Computed values

Within r2SCAN+rVV10, Ba2TeSe4 (P2_1/m, #11) is found to have a splitting of the top two valence bands of 0.00 eV.
Within r2SCAN+rVV10, SrYAuTe2S (Cmcm, #63) is found to have a splitting of the top two valence bands of 0.09 eV.
Within r2SCAN meta-GGA, Ba3SrNb2O9 (P63/m) is found to have a splitting of the top two valence bands of 0.00 eV.
Rb3RuH7 (Fmm2, #42) was studied in r2SCAN meta-GGA, where its splitting of the top two valence bands equals 0.00 eV.
MgZnSi2As4 (I-4, #82) was studied in r2SCAN meta-GGA, where its splitting of the top two valence bands equals 0.10 eV.
Within r2SCAN+rVV10, Pb2GeS4 (P2_1/c, #14) is found to have a splitting of the top two valence bands of 0.14 eV.
Within r2SCAN meta-GGA, PtSe (P4_2/mmc, #131) is found to have a splitting of the top two valence bands of 0.00 eV.
Y2Cl3 (C2/m, #12) was studied in r2SCAN+rVV10, where its splitting of the top two valence bands equals 0.24 eV.
La2PdTe3 (Pnma, #62) was studied in r2SCAN+rVV10, where its splitting of the top two valence bands equals 0.00 eV.
Within r2SCAN meta-GGA, Na4H3Cl (R-3m, #166) is found to have a splitting of the top two valence bands of 0.07 eV.
C9H8O4S (P-1) was studied in r2SCAN+rVV10, where its splitting of the top two valence bands equals 0.07 eV.
Within r2SCAN+rVV10, Cs4GeCl6 (R-3c) is found to have a splitting of the top two valence bands of 0.00 eV.
Within r2SCAN meta-GGA, Mg2NbBO6 (Pnma) is found to have a splitting of the top two valence bands of 0.00 eV.
ordered Mg0.25Zn0.75O (Pmn2_1, #31) was studied in r2SCAN meta-GGA, where its splitting of the top two valence bands equals 0.00 eV.
Within r2SCAN meta-GGA, CaAc2H8 (Immm, #71) is found to have a splitting of the top two valence bands of 0.78 eV.
Within r2SCAN+rVV10, Ba2ZnAs2 (Cmc21) is found to have a splitting of the top two valence bands of 0.39 eV.
Within r2SCAN meta-GGA, TlLa2ScO6 (P21/c) is found to have a splitting of the top two valence bands of 0.00 eV.
Within r2SCAN+rVV10, As2S3O12 (P2_1/c, #14) is found to have a splitting of the top two valence bands of 0.00 eV.
Within r2SCAN meta-GGA, Ba2Sr(BO3)2 (C2/m) is found to have a splitting of the top two valence bands of 0.01 eV.
Zn2Mo3O8 (P6_3mc, #186) was studied in r2SCAN+U, where its splitting of the top two valence bands equals 0.00 eV.
Within r2SCAN meta-GGA, KLiIn2O4 (Cmcm) is found to have a splitting of the top two valence bands of 0.00 eV.
Within r2SCAN meta-GGA, YSc2IO8 (Cmmm) is found to have a splitting of the top two valence bands of 0.01 eV.
BaSn2O3 (C2/c) was studied in r2SCAN meta-GGA, where its splitting of the top two valence bands equals 1.14 eV.
BaSr2O3 (Immm, #71) was studied in r2SCAN meta-GGA, where its splitting of the top two valence bands equals 0.26 eV.
Within r2SCAN+rVV10, PrTeCl (P4/nmm) is found to have a splitting of the top two valence bands of 0.00 eV.
LiPrTiO4 (P4/nmm) was studied in r2SCAN meta-GGA, where its splitting of the top two valence bands equals 0.00 eV.
Within r2SCAN+rVV10, RbCuI2Br6 (P-1, #2) is found to have a splitting of the top two valence bands of 0.05 eV.
Within r2SCAN+rVV10, CaAgTaS4 (Cmcm, #63) is found to have a splitting of the top two valence bands of 0.47 eV.
Within r2SCAN+rVV10, Hg(ClO3)(OH) (Pbcm, #57) is found to have a splitting of the top two valence bands of 0.00 eV.
cubic Ca2Sn (Fm-3m) was studied in r2SCAN meta-GGA, where its splitting of the top two valence bands equals 0.00 eV.
MgHgSe2 (P-4m2) was studied in r2SCAN+rVV10, where its splitting of the top two valence bands equals 0.00 eV.
La5CuS8 (I-4, #82) was studied in r2SCAN meta-GGA, where its splitting of the top two valence bands equals 0.61 eV.